With HSE06, we obtain for the (10-10) trigonal Bi2La3Se surface in P-3m1 (film 11.7 angstroms in thickness) a N(E) within ~0.2 eV of E_F of 0.498 states/eV per atom. Calculations on the (1 1 0) tetragonal SnAg5Mg4 surface in P4/mmm (film 7.2 angstroms in thickness) with r²SCAN+D3(BJ)-ATM yield a WF of 4.06 eV. Calculations on tetragonal YGe2TaO8 in I-4m2 with PBEsol yield an elastic constant C13 of 131.0 GPa, an elastic constant C33 of 452.1 GPa, an elastic constant C44 of 79.10 GPa, a median of the energy distribution of optical transitions of 8.165 eV and a Voigt-Reuss-Hill Poisson ratio ν_VRH of 0.315. Calculations on tetragonal CuRhHf4 in P4/mmm with mBEEF yield a N(E) within ~0.4 eV of E_F of 0.655 states/eV per atom. With HISS, we obtain for the (0 1 0) monoclinic TlHClBr surface in Cm (film 15.0 angstroms in thickness) (remark: doubtful: it includes the strain energy of another functional's geometry) an E_surf of 0.05 J m⁻². With PBEsol, we obtain for the (0 1 0) trigonal NiCa2C2 surface in P-3m1 (film 8.9 angstroms in thickness) a nearest-neighbor distance averaged over all atoms of 1.893 Å, a slab thickness between the outermost nuclei of 6.865 Å and a shortest interatomic contact of 1.309 Å. With r²SCAN+rVV10, we obtain for Bi substituting for La in LaSbO4 in C2/c (1 in 8) a ΔE_sub of 6.37 eV. Calculations on a neutral Al-on-Mn antisite in MnAu2Al in P63/mmc (32-atom cell, from the pure elements) with SevenNet-l3i5 (machine-learned potential) yield a defect formation energy of -0.28 eV. With PET-OMat-S (machine-learned potential), we obtain for Ba2NiF6 in P-3m1 a lowest optical phonon frequency at Γ (imaginary shown as negative) of -37.98 cm-1. With HSE06, we obtain for a neutral Sn-on-Ag antisite in AgSn5 in Fmmm (24-atom cell, Sn-rich) (remark: doubtful: it includes the strain energy of another functional's geometry) a defect formation energy of 1.49 eV. With SOGGA, we obtain for a slab cut parallel to the (110) plane of Cu5Mg (film thickness ~10 Å, {311}-oriented with respect to the parent cubic axes, Au in place of the outermost Cu) a WF of 4.82 eV. With PBEsol, we obtain for IrPd2Zn5 in I4/mmm an elastic constant C33 of 210.5 GPa, an elastic constant C44 of 86.45 GPa, a Voigt-Reuss-Hill Poisson ratio ν_VRH of 0.333, a longitudinal wave velocity of the polycrystalline aggregate of 4.743 km/s, a shear sound speed (polycrystalline) of 2.372 km/s and an elastic Debye temperature θ_D of 331.8 K.